Calculated properties

DFT (r2SCAN) gives rhombohedral SrMg2Ag4Al in R-3m, #166 a formation energy of -0.15 eV per atom.
DFT (r2SCAN) gives YBe2B4O8(BO3) in Pna21 an electron effective mass of 1.30 electron masses.
DFT (r2SCAN) gives tetragonal Hf4CuIn in P4/mmm, #123 a states at the Fermi level of 0.63 per eV per atom.
DFT (r2SCAN) gives hexagonal NdRe2 in P6_3/mmc, #194 an interband ε2 (3 eV) of 19 and an interband ε2 (5 eV) of 11.
DFT (r2SCAN) predicts that monoclinic Sr3Au8Al3 in C2/m, #12 has a plasma frequency of 3.89 eV, a rms Fermi velocity of 5.66 ×10⁵ m/s, a resistivity times mean free path of 20.3 ×10⁻¹⁶ Ω m², a lowest plasma frequency of 3.18 eV, a highest plasma frequency of 4.72 eV and a resistivity times mean free path along best axis of 14.2 ×10⁻¹⁶ Ω m².
r²SCAN+U predicts that triclinic Pb8Fe3F24 in P-1, #2 has a bulk modulus of 51 GPa.
DFT (r2SCAN) predicts that tetragonal HfRh4Zn2Ga in P4/mmm, #123 has a field gradient Vzz (Ga) of 0.32 ×10²¹ V/m², a field gradient's asymmetry (Ga) of 0.00, a quadrupole coupling size (Ga) of 1.31 MHz and a highest NQR line (Ga) of 0.654 MHz.
r²SCAN+rVV10 predicts that LiTl2SnBr5 in Cmc21 has a hole mass (along a) of 0.92 m_e, a hole mass (along b) of 0.97 m_e and a hole mass (along c) of 1.7 m_e.
r²SCAN+rVV10 gives monoclinic CaSb2F8 in C2/m, #12 an elastic constant (C44) of 16.2 GPa, an elastic constant (C55) of 29.0 GPa, an elastic constant (C66) of 7.9 GPa, an elastic constant (C15) of -2.0 GPa, an elastic constant (C25) of 12.9 GPa and an elastic constant (C35) of 7.5 GPa.
DFT (r2SCAN) predicts that D022 NbAl3 has an absorption of a small sphere in water (400 to 700 nm) of 6.3 μm²/μm³ and an absorption of a small sphere in water (700 to 1350 nm) of 1.7 μm²/μm³.
r²SCAN+rVV10 predicts that tetragonal AgIn2PSe2 in I-4m2, #119 has a bulk modulus of 59 GPa.
DFT (r2SCAN) predicts that tetragonal AuGaSn in P4/nmm, #129 has a formation energy of -0.11 eV per atom.